Simulation summary

[r2SCAN+rVV10] Nb3TaN4 in Cm: E_form = -1.4 eV per atom
[vdW-DF2] NbTa3Na4O12 in Im-3m: E_form = -3.0 eV per atom
[DFT-PBEsol] TaRu3 in P63/mmc: E_form = -0.2 eV per atom
[r2SCAN+D3(BJ)+SOC] Sc4Zr in I4/m: E_form = 0.0 eV per atom
[DFT-PBEsol] TaAu in P4/nmm: E_form = -0.1 eV per atom
[RPA@r2SCAN] PtSrP in P-6m2: E_form = -1.1 eV per atom
[OFR2] ZnAu2Sc2In3 in P-4m2 (remark: doubtful: it includes the strain energy of another functional's geometry): E_form = -0.4 eV per atom
[MACE-MPA-0 (machine-learned potential)] Au2BaP4 in I4/mmm: E_form = -0.4 eV per atom